Calculated properties

When a B_C center in rock salt niobium carbide (1/16 substitution) is calculated with PBE, the N(E) within ~0.4 eV of EF is 0.368 states/eV per atom.
When a neutral V_Ga center in rhombohedral gallium fluoride (periodic cell with 32 atoms) is calculated with PBE, the net spin magnetization integrated over the cell is 3 μB and the highest spin magnetic moment among all atomic sites is 0.369 μB.
We ran PBE+D3(BJ) on monoclinic Sn3S2Se4 in C2/m and found that its CBM effective mass is 0.30 m0.
We ran MACE-MPA-0 (machine-learned potential) on monoclinic ordered Sn0.5Si0.5Se2 in P21/c and found that its atomic volume is 25 Å3/atom.
When the (11-20) surface of CoPtSi4 in R-3m (5.8 Å film) is calculated with LDA (remark: doubtful: it includes the strain energy of another functional's geometry), the E_surf is 1.7 J/m2.
We ran PET-OMAD-S+D3(BJ) (machine-learned potential) on zinc blende boron arsenide (110) (t_film = 5.1 Å) and found that its E_surf is 2.0 J/m2.
When tetragonal ordered RbBr0.5I0.5 (110) in P4/mmm (t_film = 7.1 Å) is calculated with PBEsol, the E_surf is 0.1 J/m2.
When a (110)-oriented film of MgO (magnesium oxide) (thickness of about 14 Å, with substitution of the outermost Mg by Zn) is calculated with PBE, the electron affinity χ is 4.4 eV.
When monoclinic InGa2AlPN3 in Pm is calculated with PBEsol, the atomic volume is 14 Å3/atom.
When the (010) surface of In2AlN3 in Imm2 (5.1 Å film) is calculated with revTPSS, the electron affinity χ is 4.3 eV.
We ran PET-MAD-S 1.6 (machine-learned potential) on orthorhombic ordered PtGe0.5Si0.5 (010) in Pmc21 (t_film = 12.1 Å) and found that its E_surf is 1.8 J/m2.
We ran r²SCAN+D3(BJ)-ATM+SOC on a neutral V_Ga center in tetragonal Th2Ga in I4/mcm (periodic cell with 24 atoms) and found that its N(E) within ~0.4 eV of EF is 0.980 states/eV per atom.